Q: What does r2SCAN ΔSCF on r2SCAN+rVV10 geometries give for a surface In atom (bonded to 5 O, and to Cl of the adsorbate; 1.0 Å below the adsorbate-free surface's top heavy atom; one of 2 alike) beside reacted TaCl5 (split into Cl4Ta (on In and O) and Cl (on In)) on bare (111) slab of bixbyite-phase In2O3 (adsorbed at a surface density of 0.56 × 10¹⁴ per cm²) (remark: its lab check passed, but had no case like this; its calibration, in a metal, may not carry over; other products may be lower)?
A: The BE(In 3d5/2) relative to E_vac of the surface prior to adsorption (single-line experimental calibration) is 449.47 eV.

Q: What does PBEsol ΔSCF on r2SCAN+rVV10 geometries give for a surface In atom (bonded to 2 P, and to O of the adsorbate; 0.6 Å below the adsorbate-free surface's top heavy atom) beside reacted RuO4 (split into O3Ru (on In and P) and O (on In and P)) on clean InP(110) (adsorbed at a surface density of 0.68 × 10¹⁴ per cm²) (remark: its lab check passed, but had no case like this; its calibration, in a metal, may not carry over; other products may be lower)?
A: The BE(In 3d5/2) relative to E_vac of the surface prior to adsorption (single-line experimental calibration) is 449.88 eV.

Q: What does r2SCAN ΔSCF on r2SCAN+rVV10 geometries give for a surface In atom (bonded to 4 O; 1.2 Å below the adsorbate-free surface's top heavy atom) beside the adsorbed product of the step O-H* + O-ZnEt* → (O)2Zn* + C2H6 (earlier: ZnEt2 binds at O-H and loses Et as C2H6) on amorphous InGaZnO4 with 6.9 OH per nm² (coverage 0.86 per nm²) (remark: its lab check passed, but had no case like this; one small patch, and a learned potential made the glass; the surface is metastable, as it has a lower form; its calibration, in a metal, may not carry over; the product may have lower forms)?
A: The BE(In 3d5/2) relative to E_vac of the surface prior to adsorption (single-line experimental calibration) is 449.67 eV.

Task: estimate the HSE06 ΔSCF on r2SCAN+rVV10 geometries result for an In atom (in C6H15InN; bonded to 2 C, and to 2 O of the surface) of the adsorbed product of the step O-H* + InMe2(dmp) → O-InMe(dmp)* + CH4 (dmp = 3-dimethylaminopropyl) on hydroxyl-terminated wurtzite ZnO(0001) with bridging OH at a surface density of 5.6 nm⁻² (adsorbed at a surface density of 0.92 × 10¹⁴ per cm²) (remark: its lab check passed, but had no case like this; the slab has an unscreened polarization field; the slab's own field lowers the top's lines by roughly 0.2 eV against the substrate's; its calibration, in a metal, may not carry over; the product may have lower forms).
Answer: BE(In 3d5/2) relative to E_vac of the surface prior to adsorption (single-line experimental calibration) 447.38 eV

Task: estimate the HSE06 ΔSCF on r2SCAN+rVV10 geometries result for an In atom (in C2H6In; bonded to 2 C, and to 2 O of the surface) of the adsorbed product of the step O-H* + InMe3 → O-InMe2* + CH4 on hydroxylated rutile SnO2(110), with 4.7 terminal OH and 4.7 bridging OH per nm² (coverage 0.78 per nm²) (remark: its lab check passed, but had no case like this; its calibration, in a metal, may not carry over; the product may have lower forms).
Answer: BE(In 3d5/2) relative to E_vac of the surface prior to adsorption (single-line experimental calibration) 449.91 eV